DFT results

We ran HSE06+BSE on ZnCN₂ (zinc cyanamide) (space group R3̄m, #166) (+2% [11̄00] uniaxial strain, lateral dimensions fixed) and found that its refractive index at 589 nm with excitons is 2.224.

We ran r²SCAN on CaGe₄O₉ (space group C2, #5) (under biaxial strain of -1% in the (010) plane) and found that its energy relative to the unstrained cell is 2.080 meV/atom and its mean in-plane stress, positive in tension is -2.398 GPa.

We ran LDA on KIrSe2 (space group R-3m) and found that its volume is 21.7 Å³/atom.

We ran PBEsol on tetragonal SnTiO₃ (remark: doubtful) and found that its mean electron mass is 1.00 m_e.